DFT results

With harmonic transition-state theory on optB88-vdW//rev-vdW-DF2, we obtain for the elementary step CH2C(C)CH2O* + * → CH2C(C)CHO* + H* on Ru(10-15) (remark: the same calculation in rev-vdW-DF2 missed its lab check on barriers) a log10 of the forward rate constant in s⁻¹ at 200 °C of 6.1, a log10 of the forward rate constant in s⁻¹ at 300 °C of 7.2, a log10 of the forward rate constant in s⁻¹ at 400 °C of 8.1 and a base-10 logarithm of the per-site reverse rate constant in s⁻¹ at 300 °C and unit coverages of 4.0.